Calculated properties

PW91 predicts that a two-dimensional (2D) nanosheet of Pb3Bi2Sb4Te12 has a valence band maximum below the vacuum level of 5.23 eV.
GGA-PBE gives ordered Cd0.5Zn0.5Te (space group R3m) a cell parameter a of 4.519 Å, a c lattice constant of 22.27 Å, a density of 5.477 g/cm3, an average nearest-neighbor distance ⟨dNN⟩ of 2.726 Å and a smallest interatomic separation of 2.674 Å.
PET-OMAD-S (machine-learned potential) gives W2MoGe2Si4 (space group Fmm2) (remark: without LO-TO splitting) an ω_max(Γ) of 399 cm^-1.
DFT-LDA gives YAlO3 (space group R32) a computed maximum gap around the Fermi energy of 4.062 eV and a computed energy gap between occupied and unoccupied states of 4.062 eV.